First-principles data

In₆AlAs₆P in R3m, no. 160 (biaxially strained by -3% in the (0001) plane, cell otherwise fixed) was studied in PET-MAD-S 1.6 (machine-learned potential), where its elastic strain energy equals 23.10 meV per atom and its mean in-plane stress σ_∥ (positive = tensile) equals -4.828 GPa. K2NiF4-type dicalcium germanate in I4/mmm, no. 139 (+1.5% [110] uniaxial strain, lateral dimensions fixed) was studied in r2SCAN, where its elastic strain energy equals 1.849 meV per atom and its applied uniaxial stress (σ > 0 for tension) equals 3.843 GPa.